First-principles data

formula & symmetry & system & method & remark & surface energy [J/m²] \\
\hline
Ba$_{3}$SiS$_{5}$ (210) surface & Pnma, #62 & - & r2SCAN+rVV10 & - & 0.59 \\
ThUC$_{2}$ (10-14) surface & R-3m, #166 & - & r2SCAN & - & 1.13 \\
monoclinic dicopper tin trisulfide (110) surface & - & - & r2SCAN & - & 0.41 \\
Ba24CuSn7O40 & I-4 & (001) surface & r2SCAN & - & 0.68 \\
Ag$_{18}$NiN$_{6}$Se$_{5}$O$_{18}$ (10-11) surface & P3, #143 & no spin & r2SCAN & may be polar & 0.56 \\
MoPd (102) surface & Pmma, #51 & - & r2SCAN & - & 2.41 \\
β-MoB & Cmcm & (111) surface & r2SCAN & - & 2.63 \\
Sr$_{3}$CrN$_{3}$ (10-10) surface & P6$_{3}$/m, #176 & no spin & r2SCAN & - & 0.84 \\
Ta$_{4}$Ga$_{2}$N (101) surface & Pbam, #55 & - & r2SCAN & - & 2.39 \\
SrPt4Si4 & I422 & (210) surface & r2SCAN & - & 1.15 \\
ThFe2SiC & Cmcm & (132) surface & r2SCAN & - & 2.02 \\
NiOsSb$_{6}$ (010) surface & C2/m, #12 & no spin & PBEsol & - & 0.88 \\
Y2Al3Si4 & Cmce & (001) surface & r2SCAN & - & 0.85 \\
CaPdSn (101) surface & Pnma, #62 & - & r2SCAN & - & 0.76 \\
Tm$_{4}$PtGe$_{3}$ (001) surface & Pmm2, #25 & - & r2SCAN & - & 1.04 \\
CsK2 & Fd-3m & (211) surface & RPBE & - & 0.08 \\